{"compound": "trirutile Cr2TeO6", "method": "r2SCAN meta-GGA", "remark": "without scattering by spins", "lattice thermal conductivity along a at 300 K by the Boltzmann equation in r2SCAN [W/(m K)]": 36.83, "lattice thermal conductivity along b at 300 K by the Boltzmann equation in r2SCAN [W/(m K)]": 36.83, "lattice thermal conductivity along c at 300 K by the Boltzmann equation in r2SCAN [W/(m K)]": 48.86, "mean lattice thermal conductivity with one isotope of each element at 300 K by the Boltzmann equation in r2SCAN [W/(m K)]": 42.41, "lattice thermal conductivity in its best direction at 300 K by the Boltzmann equation in r2SCAN [W/(m K)]": 48.86}
{"compound": "Pd6Mg2P", "space_group": "No. 71", "method": "r²SCAN, from the optical spectrum", "plasma energy of the free electrons [eV]": 3.82}
{"compound": "SnZn2O4", "space_group": "No. 62", "method": "Boltzmann equation in r²SCAN", "share of the lattice thermal conductivity that is tunnelling between modes at 300 K by the Boltzmann equation in r2SCAN [%]": 3.58, "ratio of the lattice thermal conductivity in r2SCAN at 300 K in the best direction to that in the worst": 1.73, "lattice thermal conductivity in r2SCAN at 300 K in the worst direction [W/(m K)]": 4.38, "mean width of the phonons, as a share of their frequency, in r2SCAN at 300 K [%]": 1.3, "mean lattice thermal conductivity at 300 K by the Boltzmann equation in r2SCAN [W/(m K)]": 6.21}
{"compound": "ZnMg3O4", "space_group": "No. 221", "method": "derived from AMSET without the carriers' screening of phonons (r²SCAN's bands fitted to HSE06's, with spin-orbit coupling), and from the phonons' Boltzmann equation (r²SCAN)", "peak figure of merit with holes at 900 K for the lattice scaled from 300 K": 0.106}